crystal; case; theory; remark; minimum segregation energy over all sites, relative to the most stable bulk Cu site (negative if bound) [eV]
B-doped Σ5 (310)[001] symmetric tilt grain boundary in fcc Cu; 1.24 solute atoms/nm²; r²SCAN; this method missed its lab check; -1.65